First-principles data

Q: What does rev-vdW-DF2//r2SCAN+rVV10 give for the reaction N-AlEt2* + NH2 → N-AlEt(CH2CH2)* + NH3 (hydrogen abstraction by a radical; following N-H* + AlEt3 → N-AlEt2* + C2H6; the grafted Al is bonded to one N and one NH2 of the surface) on NH2/H-terminated AlN(10-10) (one NH2 per surface Al, one H per surface N) (0.93 nm² cell) (remark: not checked against measurements; no other adsorption site was searched)?
A: The E(pre-reaction complex) − E(surface) − E(gas-phase reactant) is -0.42 eV.

Task: estimate the TASK on r2SCAN+rVV10 geometries result for 2H-WS2 (P63/mmc) with V on 3.12% of the W sites (5.7×10²⁰ cm⁻³) (bulk layered crystal, periodic array of neutral dopants, at the undoped r2SCAN+rVV10 lattice, no spin-orbit coupling) (remark: not checked against measurements).
Answer: M_rms·V_cell for dopant scattering of holes (q = 0.57 Å⁻¹, states 0.52 eV from E_v) 100 eV Å³

Q: What does RPBE//rev-vdW-DF2 give for the reaction AlI3* → AlI2* + I* on Al/Sc-terminated Al3Sc(111) precovered with 2.5 Me-amd per nm² (2.03 nm² cell, Me-amd: N,N'-dimethylacetamidinate) (remark: the clean surface's cell may differ in width)?
A: The ΔE_TS relative to the clean surface (gas-phase reference for both) is 1.03 eV.

Q: What does r²SCAN give for interstitial Ga near the a-SiO2/a-InGaZnO4 interface in structure model 2 (0.9 Å into the amorphous InGaZnO4 from interface 2, bonded to 5 O at charge +3, bonded to 3 O + 1 Si at charge +1) (remark: one site in one model; a metastable level in HSE06; the glass itself may hold the carrier; includes a wider rearrangement of the stack; not converged with the cell's size; its depth differs with its charge; the same calculation in HSE06 missed its lab check)?
A: The +2/+1 CTL referenced to the VBM of amorphous InGaZnO4 is 0.16 eV.

Q: What does r2SCAN ΔSCF on r2SCAN+rVV10 geometries give for a surface Zr atom (bonded to 6 O and H; 0.9 Å below the adsorbate-free surface's top heavy atom) beside intact adsorbed SiH3(NiPr2) on bare, unpassivated (-111) surface of the monoclinic polymorph of ZrO2 (coverage 0.75 per nm²) (remark: its lab check passed, but had no case like this; less sure for a transition metal in a compound)?
A: The Zr 3d5/2 relative binding energy (substrate line set to zero) is -0.40 eV, the initial-state contribution to the Zr 3d5/2 core-level shift relative to the substrate peak is -0.43 eV and the ΔBE_final(Zr 3d5/2) vs. substrate peak is 0.03 eV.

Task: estimate the r²SCAN result for the recoil ejection of Si from the surface of bare 4H-SiC(11-20) (kick along the outward normal to the Si atom, which has 3 Si-C bonds to the surface and lies 0.23 Å below the highest atom, 1.07 nm² cell at 0 K) (remark: Bader's method divides the host's own bonds unreliably).
Answer: QTAIM charge of the kicked Si atom prior to the kick 2.59 e and average Bader charge on the bonded C neighbours prior to recoil -2.63 e

Task: estimate the r2SCAN + one-dimensional multiphonon theory with HSE06 coupling result for Ru on In's site in zinc-blende InP (space group F-43m) (net spin 0 μB at charge +1 and 1 μB at charge 0) (remark: from an extrapolated curve; other routes probably dominate; such values missed their lab check badly, and real capture can be far faster).
Answer: electron-capture cross section of the +1 charge state at room temperature, direct multiphonon process 5.6e-17 cm²

Q: What does r²SCAN give for a suspended (11-20)-oriented film, 0.64 nm in thickness, of Al3Ir (space group P6_3/mmc) (3 atomic layers, 300 K, current along [0001]) (remark: not checked against measurements)?
A: The ballistic conductance divided by width (G_b/W) is 3.38 G₀/nm, the ballistic conductance per unit cross-sectional area is 0.409 ×10¹⁵ S/m², the ballistic conductance per unit area relative to bulk is 1.23 and the electrical conductivity normalized to the bulk value for the same constant relaxation time is 1.03.